Simulation summary

An In atom (bonded to 5 O; 3.95 Å from the defect) at interstitial H (charge +1; as a hydroxyl; nearest metals Zn at 2.5 Å, In at 2.6 Å, In at 2.7 Å, In at 3.1 Å and Zn at 3.1 Å) in a-InZnO (In:Zn = 2:1) was studied in LAK on r²SCAN geometries (remark: such values missed their lab check, which had only other elements; a learned potential made the glass; includes a lasting rearrangement of the glass), where its ¹¹⁵In NMR quadrupolar coupling parameter C_Q equals 248 MHz.